- CaAu₂GaAl intermetallic (P4/nmm, no. 129): r2SCAN ρλ product along the least favorable axis 35.2 ×10⁻¹⁶ Ω m²